Computed values

* Li<sub>2</sub>MnFeAs<sub>2</sub>O<sub>8</sub> (Pmc2<sub>1</sub>): WC (remark: not the ground state) largest spin moment on one atom 4.382 μB
* sodium carbide (I4<sub>1</sub>/acd), (110)-oriented surface, 12.0 Å film: PBE+D4 ionization energy 4.97 eV
* Ga2PAs (C2/m), (100) surface, 13.1 Å film: PBEsol+D3(BJ) electron affinity 4.56 eV
* ordered GaP<sub>0.6</sub>As<sub>0.4</sub> (R3m), (11-20)-oriented surface, 4.0 Å film: HSE03 ionization energy 5.82 eV